Computed values

rhombohedral InAsF6 in R-3 by DFT-HSE06 => theoretical minimum direct band gap 4.89 eV, theoretical fundamental gap including spin–orbit effects 4.71 eV